Simulation summary

Within rVV10, PdPtS₄O₁₀ [P1̄] (remark: without LO-TO splitting) is found to have a top zone-centre optical mode of 989 cm⁻¹.

Within GLLB-SC, TiSiC₂ [P6₃mc] is found to have a calculated Eg of 1.99 eV.

Within PBE+D3(BJ), MoSeTe [R3m] (+6.75% shear strain between [1-100] and [11-20]) is found to have a frequency of the lowest Γ-point optical mode (negative values denote imaginary frequencies) of 137.5 cm⁻¹.

MnPtSe₂ [P3̄m1] (with the lattice vectors of MnPtTe₂) was studied in LDA, where its electronic density of states near the Fermi level (within about 0.4 eV) equals 0.754 states/eV per atom and its highest spin moment of any atom equals 3.745 Bohr magnetons.

Co₉Zn₇Sb₂As₆ [Fm3̄m] was studied in PBE, where its formation energy equals -0.13 eV/atom.

LiBiBr₆ [R3̄] was studied in PBEsol, where its ρ equals 5.083 g/cc, its average nearest-neighbor distance ⟨dNN⟩ equals 2.663 Å, its a-axis length equals 6.634 Å, its cell parameter along the c axis equals 17.88 Å and its average Br-site bond length (2 nearest neighbors) equals 2.702 Å.

K₂TlIn [F4̄3m] (under uniaxial strain of -1.6% in the [110] direction) was studied in PBE, where its electronic density of states near the Fermi level (within about 0.2 eV) equals 0.254 states/eV per atom, its average Fermi velocity equals 5.378 10⁵ m/s, its energy difference ΔE with respect to the unstrained lattice equals 0.482 meV atom⁻¹ and its stress along the uniaxial loading direction (positive for tension) equals -0.229 GPa.

Within r2SCAN0, Cs₂Tl₂Br₃Cl₃ [Fmm2] is found to have a calculated min. direct gap of 2.855 eV.

Within rev-vdW-DF2, Hf2Cd [I4/mmm] is found to have an electronic density of states near the Fermi level (within about 0.2 eV) of 0.609 states/eV per atom and an average Fermi velocity of 3.681 10⁵ m/s.

Ba₂PSbS₆ [Fm3̄m] was studied in LDA, where its a-axis length equals 9.656 Å, its ρ equals 4.573 g/cc and its average nearest-neighbor distance ⟨dNN⟩ equals 2.533 Å.

BiP (bismuth monophosphide) [R3m] was studied in r2SCAN, where its calculated min. direct gap equals 0.465 eV.

CaSnO3 [R-3] (-0.5% uniaxial strain along [0001]) was studied in rev-vdW-DF2, where its energy difference ΔE with respect to the unstrained lattice equals 0.149 meV atom⁻¹ and its stress along the uniaxial loading direction (positive for tension) equals -0.685 GPa.

MnNi [R3̄m] was studied in PBEsol (remark: doubtful), where its ρ equals 9.108 g/cc, its average nearest-neighbor distance ⟨dNN⟩ equals 2.428 Å, its a-axis length equals 2.428 Å, its cell parameter along the c axis equals 12.18 Å and its average Mn-site bond length (12 nearest neighbors) equals 2.447 Å.

Within MACE-MPA-0+D3(BJ) (machine-learned potential), Cu₆Hg₃As₄S₁₂ [R3] (under uniaxial strain of +3% in the [0001] direction, other dimensions fixed) is found to have an energy difference ΔE with respect to the unstrained lattice of 5.208 meV atom⁻¹ and a stress along the uniaxial loading direction (positive for tension) of 2.724 GPa.

InBPAs [Pmm2] was studied in PBE, where its bulk elastic modulus equals 82 GPa.

Within PBEsol, Na2Mn2PAs [P4mm] (spins alternating (001) planes) is found to have an electronic density of states near the Fermi level (within about 0.4 eV) of 0.555 states/eV per atom, a highest spin moment of any atom of 1.615 Bohr magnetons and an energy difference ΔE with respect to the ferromagnetically initialised state of -12.40 meV per Mn atom.

Within PBE, V10BGe6 [P-31m] is found to have a highest spin moment of any atom of 0.000 Bohr magnetons.

Y₃ReO₈ [Cmcm] was studied in PBEsol0, where its calculated min. direct gap equals 3.533 eV.

Within PBE, Li2CoGeO4 [P2/m] (-1% uniaxial strain along [010]) is found to have a highest spin moment of any atom of 2.538 Bohr magnetons, an energy difference ΔE with respect to the unstrained lattice of 0.865 meV atom⁻¹ and a stress along the uniaxial loading direction (positive for tension) of -2.772 GPa.

B2 cobalt monoaluminide was studied in PBE, where its volume per atom equals 11.7 Å³ per atom.

Sn₂SSe [R3̄m] was studied in rev-vdW-DF2, where its volume per atom equals 27.0 Å³ per atom.

CsLi3S2 [P-3m1] was studied in PBE, where its volume per atom equals 33.6 Å³ per atom.

Within PBEsol, GaAl₅As₆ [Pmm2] is found to have an εs of 12.1.

Ti₂AgIn [P4mm] (under uniaxial strain of +2% in the [100] direction) was studied in LDA, where its volume per atom equals 17.0 Å³ per atom.